First-principles data

compound & symmetry & system & theory & remark & result \\
\hline
MgMn4O8 & P-1, No. 2 & - & r²SCAN+U & - & mean atomic volume 11.1 Å3/atom \\
Pd4AuIn3 & P4/mmm, No. 123 & - & G0W0 from r²SCAN & - & G0W0 quasiparticle lifetime of electrons 2 eV above the Fermi level 13.0 fs; hot-electron inelastic mean free path at 2 eV calculated with G0W0 13.9 nm; hot-electron inelastic mean free path at 5 eV calculated with G0W0 3.6 nm; G0W0 hole lifetime at 2 eV 10.8 fs; inelastic mean free path (IMFP) of 2 eV holes from G₀W₀ 2.3 nm \\
CuCd2GaTe4 & I-4, No. 82 & - & r2SCAN & - & net spin moment 0.00 μB/atom \\
Ca9Mg4Ni & P6_3/mmc, No. 194 & - & r2SCAN & - & ρ_calc 1.86 g cm⁻³; energy relative to competing phases 14 meV atom⁻¹; cohesive energy of the solid 2.22 eV per atom; electronic density of states at the Fermi level N(E_F) 0.93 per eV per atom \\
MgBeSn2P4 & I-4, No. 82 & - & AMSET without the carriers' screening of phonons (r²SCAN's bands fitted to HSE06's, with spin-orbit coupling) & - & n-type carrier mobility at 600 K computed with AMSET 84 cm² V⁻¹ s⁻¹; n-type PF_max at 600 K calculated with AMSET 41.5 μW/(cm K²); n-type Seebeck coefficient S (10¹⁹ cm⁻³, 600 K, AMSET) -399 μV K⁻¹; maximum n-type thermoelectric figure of merit at 600 K for an assumed κ_L 1.12; μ_e (AMSET, 600 K, second-best axis) 103 cm² V⁻¹ s⁻¹; Fröhlich scattering rate for electrons in the pristine material at 600 K 44.8 per ps \\
Ag6Au3In & P2_1/m, No. 11 & - & r2SCAN & - & root-mean-square Fermi speed ⟨v_F²⟩^(1/2) 10.46 10⁵ m/s; plasma energy along the a direction 5.98 eV; ω_p,b 6.71 eV; c-axis plasma frequency 6.47 eV \\
Er2Pt2O7 & Fd-3m & - & r2SCAN & - & E_form -2.28 eV per atom \\
Y6P5 & C2/m, No. 12 & - & phonons alone in r²SCAN, at 300 K & - & electron MFP at 300 K (r²SCAN, incl. SOC correction if any) 17.3 nm; intrinsic (phonon-limited) resistivity ρ_e-ph at T = 300 K (r²SCAN plus SOC correction, if any) 23.36 μΩ cm \\
Ce3GeO8 & I-42m, No. 121 & (102) surface plane & r2SCAN & - & surface energy σ 1.03 J m⁻² \\
In2V2O7 & C2/m, No. 12 & - & r²SCAN+U+rVV10 & - & E_form -2.18 eV per atom \\
Sn5Te6 & C2/m, No. 12 & temperature: 300 & Boltzmann equation in the hybrid HSE06 & without scattering by electrons; metallic, and in good metals electrons carry most of the heat; the lattice part leaves out scattering by electrons, so may be too high & average lattice thermal conductivity at 300 K (HSE06) 1.03 W/mK; κ_L along the lowest-κ direction at 300 K (HSE06, BTE) 0.86 W/mK; κ_L anisotropy (max/min) at 300 K from the HSE06 phonon BTE 1.51 \\
In2Te & P-3m1 & (01-11) surface & r2SCAN & - & work function 3.72 eV \\
Sc3InS6 & R3, No. 146 & (0001) surface plane & r2SCAN & - & surface energy σ 0.32 J m⁻² \\
Y9Al5S21 & R3, No. 146 & (02-21) surface plane & r2SCAN & - & surface energy σ 0.77 J m⁻² \\
ZrIr & Cmcm, No. 63 & (131) surface plane & r2SCAN & - & surface energy σ 1.81 J m⁻² \\
Be2GeSiN4 & I-4, No. 82 & - & Meep, on r²SCAN with the gap of HSE06 & - & WGP ER (λ = 193 nm) 5.5 dB; transmittance of the wire-grid polariser at a wavelength of 193 nm 60 % \\
NaGe2VO6 & C2/c & - & r2SCAN & - & r2SCAN BTE mean free path Λ_50 at 50% thermal conductivity accumulation at 300 K 20.1 nm; four-phonon scattering rate of heat-carrying phonons normalized to their total rate at 300 K (Boltzmann equation, r2SCAN functional) 8.0 % \\
BaSrMgAs2 & Cmc2_1, No. 36 & - & r²SCAN+rVV10 & - & E_form -1.30 eV per atom \\
Y3Bi2Te & P-3m1, No. 164 & - & r2SCAN & - & line resistivity at 8 nm linewidth and 300 K (square cross-section, r2SCAN) 59.9 μΩ cm \\
Fe2MoAl & Fm-3m, No. 225 & - & r2SCAN & - & ρ_calc 7.52 g cm⁻³; energy relative to competing phases 99 meV atom⁻¹; cohesive energy of the solid 4.75 eV per atom; electronic density of states at the Fermi level N(E_F) 0.54 per eV per atom \\
Sr3Co(CN)3 & P6_3/m, No. 176 & - & r2SCAN & - & E_form -0.73 eV per atom \\
InTaO3 & C2/m, No. 12 & (001) surface plane & r2SCAN & - & IP 5.23 eV \\
CaPo & Fm-3m, No. 225 & - & G0W0 from r²SCAN & - & calculated E_g^dir (G0W0, no excitonic effects) 3.14 eV \\
Mg3Mo2O7 & Cc & - & r²SCAN+U with independent particles and r²SCAN+U's gap & - & spread in the absorption edge across light polarizations 0.35 eV; electronic contribution to the relative permittivity at the independent-particle level 5.90; linear absorption coefficient at a wavelength of 589 nm 11.97 per μm \\